DFT results

LAK on r²SCAN geometries predicts that F-43m InP with [S_P] = 1.2×10²¹ cm⁻³ (6.25% of P sites) (periodic array of neutral dopants, at the undoped r2SCAN+rVV10 lattice, no spin-orbit coupling) (remark: not checked against measurements) has a Fermi energy measured from the bottom of the conduction band for rigid filling of the undoped host bands with as many electrons of 0.910 eV and a rigid-band DOS at EF of the host at the same n-type carrier concentration of 8.1e+21 per eV per cm³.